isolated neutral Cr–Te diatomic system, energy: CM frame, scattering: classical, potential: repulsive part, state: lowest found | scalar-relativistic ωB97M-V (remark: not checked against measurements) | cross section for momentum transfer at an energy of 100 eV 4.65 Å² | cross section for momentum transfer at an energy of 300 eV 2.86 Å² | cross section for momentum transfer at an energy of 1000 eV 1.48 Å² | cross section for momentum transfer at an energy of 3000 eV 0.773 Å²
H-terminated GaN(0001) apart from the reaction site, reaction NH3(g) + CH3* → NH2* + CH4(g) (exchange with a surface group; the molecule's H atom bonds to the surface group's C atom, and the rest of the molecule stays on the surface) at a surface Ga atom, θ_H = 0.75 ML, neighbouring Ga site occupied by H, cell area 1.05 nm² | rev-vdW-DF2//r²SCAN+rVV10 (remark: not checked against measurements) | activation barrier from the adsorbed state 1.45 eV | transition-state energy relative to the separated reactants -0.28 eV | backward barrier from the adsorbed products 0.25 eV
surface reaction SiCl2N(CH3)2_ads → N(CH3)2_ads + SiCl2_ads on Mo3Si(110), Si termination | optB88-vdW//rev-vdW-DF2 (remark: the same calculation in rev-vdW-DF2 missed its lab check) | activation energy from the adsorbed reactant 0.62 eV
product complex of the gas-phase protolysis MoH2Cp2 + N2H4 → MoH(NH2NH)Cp2 + H2, multiplicity: singlet | ωB97X-D3(BJ) | hydrogen–hydrogen distance for the bond formed by the reaction 0.77 Å | MBO(H–H) for the bond made in the reaction 0.94
polar orthorhombic HfO2 (space group 29) with cation-site Cd at 6.25% and compensating O vacancies on 3.12% of the O sublattice, zero stress, single Hf30Cd2O62 SQS, homogeneous polarization switching via the tetragonal phase | r²SCAN+rVV10 (remark: the tetragonal structure is distorted) | mean anion displacement relative to the cations 0.509 Å | average dynamical charge per anion along the switching path -1.94 e
methylated amorphous SiO2 with 2.8 × 10¹⁴ Si-CH3/cm² and 1.4 × 10¹⁴ OH/cm² (SiOCH model), reaction [C2H3O2]* + RuCp2 → C5H5* + [C2H3O2]Ru(C5H5) (RuCp2 = bis(cyclopentadienyl)ruthenium) at a full inhibitor layer of acetic acid (bound by AcOH + OH* → C2H3O2* + H2O; 0.7 per nm²), 1.45 nm² of surface per supercell | HSE06-D3(BJ)//r²SCAN+rVV10 (remark: not checked against measurements; one patch of a glass that a learned potential made; the slab may have a lower form) | reaction energy between isolated reactants and isolated products 2.79 eV
Au (Fm-3m), free-standing 3.1 nm thick (111) film, 13 atomic layers | RPBE on rescaled r²SCAN geometries (remark: not checked against measurements) | energy ΔE above the bulk crystalline phase (T = 0 K) 0.037 eV/atom | excess energy per unit nominal surface area at 0 K 0.51 J/m^2
bare molybdenum(110), reaction HexSH → C6H13* + S* + H* (in which further bonds part too; HexSH = hexanethiol), lateral cell area 1.12 nm², under 10 Pa of gas | transition-state theory on rev-vdW-DF2//r²SCAN+rVV10 (remark: this method missed its lab check on sticking probabilities; crowded by its periodic images; with estimated vibrations) | base-10 logarithm of the unimolecular rate constant from the adsorbed state in s⁻¹ at 250 °C 5.4